DFT results

formula, system, method, remark, core-level Ti 2p3/2 binding-energy shift (relative to the substrate's own line) [eV]
bare (001) surface of C54-TiSi2, "surface Ti atom (bonded to 7 Si, and to N of the adsorbate; 0.1 Å below the adsorbate-free surface's top heavy atom) beside intact adsorbed N2, at a coverage of 0.64/nm²", PBEsol ΔSCF on r2SCAN+rVV10 geometries, "its lab check passed, but had no case like this; the thin slab distorts; the surface is metastable, as it has a lower form; a bond of the surface opens", 0.35
pristine TiN (100) facet, "surface Ti atom (bonded to 5 N, and to O of the adsorbate; 0.1 Å below the adsorbate-free surface's top heavy atom; one of 2 alike) beside intact adsorbed acetylacetone (enol), at a coverage of 0.86/nm²", RPBE ΔSCF on r2SCAN+rVV10 geometries, "its lab check passed, but had no case like this", 0.25